formula	space group	case	functional	result
Fe2GePY	I4mm	-	MN15-L	density of states within about 0.4 eV of the Fermi level 0.585 states/eV per atom
MoNb7(100) surface	I4/mmm	4.6 Å film	r²SCAN	calculated band gap 0.00 eV
Br4NbOTl	C2	free-standing 2D crystal, 2 layers	LDA	ionization potential 6.76 eV
B4Mo2Zr	C2/m	tantalum-on-molybdenum substitution (Ta_Mo), 1 in 10	rMS-RPBEl	density of states within about 0.4 eV of the Fermi level 0.338 states/eV per atom